First-principles data

Within r2SCAN on HSE06 geometries, substitutional Cr on the Al site (Cr$_\text{Al}$) in 2H-aluminium nitride (charge -1, spin 2, about C3v symmetry, nucleus: Al with 4 N at 1.83 to 1.91 Å, 3.12 Å from the atom with the most spin, mean of 6 alike) (remark: the isotropic part lacks core polarization) is found to have a ²⁷Al Fermi contact coupling A$_{iso}$ of 4.83 MHz and a b(²⁷Al) = (A$_{∥}$ − A$_{iso}$)/2 of 0.54 MHz.
Substitutional Au on the Al site (Au$_\text{Al}$) in α-aluminium oxide (charge 0, spin 1, about C3 symmetry, nucleus: Al with 6 O at 1.86 to 2.00 Å, 2.74 Å from the atom with the most spin) was studied in DD-PBE0 on HSE06 geometries (remark: the isotropic part lacks core polarization), where its ²⁷Al Fermi contact coupling A$_{iso}$ equals -4.46 MHz and its b(²⁷Al) = (A$_{∥}$ − A$_{iso}$)/2 equals 0.50 MHz.